DFT results

With r2SCAN shifted to the HSE06 gap, we obtain for CuZnRhF6 [P42nm] a calculated offset of the absorption onset above the band gap of 0.09 eV, an absorption threshold for vertical transitions at α = 10 μm⁻¹ of 1.43 eV, a direct optical absorption coefficient α at λ = 589 nm of 42 per μm and a photovoltaic efficiency limit of a 0.5 μm film from direct optical transitions of 30.1 %.

With r2SCAN, we obtain for InTa7O19 [P-6c2] an in-plane (ab) electron effective mass of 1.2 mₑ and an electron effective mass along c of 6.5 mₑ.